Mg3FeSi4O12 (Pm), interstitial H; r2SCAN+U; binding energy of a single interstitial H atom: -3.05 eV; partial atomic volume of a single added H atom: 2.4 Å^3; M$_{tot}$(host cell + one H atom) − M$_{tot}$(host cell): 1 μB